1. Cl⁺ fragment ion production via e⁻ + CClI3 → CI3 + Cl⁺ + 2e⁻ in the gas phase: r2SCAN-D4//ωB97X-D3(BJ) thermochemical reaction threshold ΔE(0 K) 15.63 eV
2. gas-phase DEA channel ReO2(NH2) + e⁻ → ReO2⁻ + NH2: PBE0-D3(BJ)//ωB97X-D3(BJ) (remark: not checked against measurements) thermochemical reaction threshold ΔE(0 K) 2.20 eV
3. gas-phase ion-pair formation e⁻ + SnCl2(NMe2)2 → SnCl(NMe2)2⁺ + Cl⁻ + e⁻: PBE0-D3(BJ)//ωB97X-D3(BJ) (remark: not checked against measurements; a ground state's spin is unsure) thermochemical reaction threshold ΔE(0 K) 7.06 eV
4. gas-phase dissociative electron attachment e⁻ + RhCp(CO)(PMe3) → Rh(CO)(PMe3)⁻ + Cp: B2GP-PLYP-D3(BJ)//ωB97X-D3(BJ) (remark: not checked against measurements) thermochemical reaction threshold ΔE(0 K) 2.56 eV
5. the gas-phase dissociative ionization e⁻ + Nb(NtBu)(OH)3 → Nb(NtBu)(OH)2 + OH⁺ + 2 e⁻: PBE0-D3(BJ)//ωB97X-D3(BJ) (remark: not checked against measurements) thermochemical reaction threshold ΔE(0 K) 17.90 eV
6. the gas-phase dissociative ionization e⁻ + CuCp(C2Me2) → CuCp + MeC≡CMe⁺ + 2 e⁻, C2Me2: 2-butyne: B2GP-PLYP-D3(BJ)//ωB97X-D3(BJ) (remark: not checked against measurements) thermochemical reaction threshold ΔE(0 K) 11.18 eV
7. gas-phase EI fragmentation GeHCl + e⁻ → [GeCl]⁺ + H + 2e⁻: PBE0-D3(BJ)//ωB97X-D3(BJ) (remark: not checked against measurements) thermochemical reaction threshold ΔE(0 K) 10.10 eV
8. gas-phase dissociative electron attachment e⁻ + IrCp(CO) → Ir(CO) + Cp⁻: PBE0-D3(BJ)//ωB97X-D3(BJ) (remark: not checked against measurements; a ground state's spin is unsure) thermochemical reaction threshold ΔE(0 K) 1.47 eV
9. I⁺ fragment ion production via e⁻ + CFBrI2 → CFBrI + I⁺ + 2e⁻ in the gas phase: PBE0-D3(BJ)//ωB97X-D3(BJ) thermochemical reaction threshold ΔE(0 K) 12.12 eV
10. gas-phase DEA channel InCl2(OH2) + e⁻ → InCl2⁻ + H2O: B2GP-PLYP-D3(BJ)//ωB97X-D3(BJ) (remark: not checked against measurements) thermochemical reaction threshold ΔE(0 K) -2.76 eV
11. gas-phase dissociative ionization e⁻ + CH2=CMeCOOMe → CH3OC(O)CCH2⁺ (rearranged) + CH3 + 2 e⁻, parent molecule: methyl methacrylate: r2SCAN-D4//ωB97X-D3(BJ) thermochemical reaction threshold ΔE(0 K) 12.11 eV
12. gas-phase DEA channel BH2(NH2) + e⁻ → BH2⁻ + NH2: B2GP-PLYP-D3(BJ)//ωB97X-D3(BJ) (remark: not checked against measurements; a ground state's spin is unsure) thermochemical reaction threshold ΔE(0 K) 5.82 eV
13. gas-phase ion-pair formation e⁻ + Al(hfac) → Al⁺ + hfac⁻ + e⁻, hfac: hexafluoroacetylacetonato: r2SCAN-D4//ωB97X-D3(BJ) (remark: not checked against measurements) thermochemical reaction threshold ΔE(0 K) 7.33 eV
14. Zr(OH)(g) + e⁻ → Zr(g) + OH⁻(g): PBE0-D3(BJ)//ωB97X-D3(BJ) (remark: not checked against measurements; an atom's spin-orbit lowering may be too small) thermochemical reaction threshold ΔE(0 K) 3.57 eV
15. gas-phase dissociative ionization e⁻ + HfCl3(OEt) → HfCl3⁺ + OEt + 2 e⁻: r2SCAN-D4//ωB97X-D3(BJ) (remark: not checked against measurements; a structure keeps a stray imaginary mode) thermochemical reaction threshold ΔE(0 K) 12.96 eV
16. gas-phase dissociative electron attachment e⁻ + BHMe2 → BHMe⁻ + CH3: ωB97M-V//ωB97X-D3(BJ) (remark: not checked against measurements) thermochemical reaction threshold ΔE(0 K) 4.48 eV
17. ion-pair production in the gas phase (e + PFBr → PBr⁺ + F⁻ + e): B2GP-PLYP-D3(BJ)//ωB97X-D3(BJ) (remark: not checked against measurements) thermochemical reaction threshold ΔE(0 K) 10.30 eV
18. gas-phase dissociative ionization e⁻ + GaCl(OiPr) → Ga(OiPr) + Cl⁺ + 2 e⁻: PBE0-D3(BJ)//ωB97X-D3(BJ) (remark: not checked against measurements) thermochemical reaction threshold ΔE(0 K) 15.22 eV
19. gas-phase negative ion formation via e⁻ + CBr3I → CBr3⁻ + I: B2GP-PLYP-D3(BJ)//ωB97X-D3(BJ) (remark: not checked against measurements) thermochemical reaction threshold ΔE(0 K) -0.57 eV
20. F⁺ fragment ion production via e⁻ + TaFCl2 → TaCl2 + F⁺ + 2e⁻ in the gas phase: r2SCAN-D4//ωB97X-D3(BJ) (remark: not checked against measurements; a ground state's spin is unsure) thermochemical reaction threshold ΔE(0 K) 24.01 eV
21. gas-phase dissociative electron attachment e⁻ + SH(NEtMe) → S(NEtMe) + H⁻: CCSD(T)//ωB97X-D3(BJ) (remark: not checked against measurements) thermochemical reaction threshold ΔE(0 K) 2.22 eV
22. Ni(OH) + Cl⁻ channel of DEA to gaseous NiCl(OH): ωB97M-V//ωB97X-D3(BJ) (remark: not checked against measurements) thermochemical reaction threshold ΔE(0 K) 0.61 eV
23. the gas-phase ion-pair formation e⁻ + CrI2 → CrI⁺ + I⁻ + e⁻: CCSD(T)//ωB97X-D3(BJ) (remark: not checked against measurements) thermochemical reaction threshold ΔE(0 K) 7.47 eV
24. gas-phase dissociative electron attachment e⁻ + GaMe2(GeH3) → GaMe2 + GeH3⁻: r2SCAN-D4//ωB97X-D3(BJ) (remark: not checked against measurements) thermochemical reaction threshold ΔE(0 K) 1.19 eV
25. gas-phase dissociative electron attachment e⁻ + Y(tBu)Cl2 → YCl2 + tBu⁻: PBE0-D3(BJ)//ωB97X-D3(BJ) (remark: not checked against measurements) thermochemical reaction threshold ΔE(0 K) 2.64 eV
26. the gas-phase dissociative ionization e⁻ + Ni(OMe)2 → Ni(OMe)⁺ + OCH3 + 2 e⁻: PBE0-D3(BJ)//ωB97X-D3(BJ) (remark: not checked against measurements) thermochemical reaction threshold ΔE(0 K) 11.35 eV
27. ion-pair production in the gas phase (e + RhHCl → RhCl⁺ + H⁻ + e): B2GP-PLYP-D3(BJ)//ωB97X-D3(BJ) (remark: not checked against measurements) thermochemical reaction threshold ΔE(0 K) 10.99 eV
28. gas-phase negative ion formation via e⁻ + GeHI3 → GeI3⁻ + H: PBE0-D3(BJ)//ωB97X-D3(BJ) (remark: not checked against measurements) thermochemical reaction threshold ΔE(0 K) -0.87 eV
29. gas-phase dissociative electron attachment e⁻ + BCl(NEt2) → BCl⁻ + NEt2: ωB97M-V//ωB97X-D3(BJ) (remark: not checked against measurements) thermochemical reaction threshold ΔE(0 K) 3.65 eV
30. gas-phase dissociative ionization e⁻ + AsMe2(NCO) → AsMe2 + NCO⁺ + 2 e⁻: CCSD(T)//ωB97X-D3(BJ) (remark: not checked against measurements) thermochemical reaction threshold ΔE(0 K) 15.22 eV
31. gas-phase dissociative electron attachment e⁻ + HiPr-fmd → iPr-fmd + H⁻, parent molecule: N,N'-diisopropylformamidine: r2SCAN-D4//ωB97X-D3(BJ) (remark: not checked against measurements) thermochemical reaction threshold ΔE(0 K) 3.18 eV
32. Cl⁺ fragment ion production via e⁻ + HfCl(NH2)3 → Hf(NH2)3 + Cl⁺ + 2e⁻ in the gas phase: B2GP-PLYP-D3(BJ)//ωB97X-D3(BJ) (remark: not checked against measurements) thermochemical reaction threshold ΔE(0 K) 18.43 eV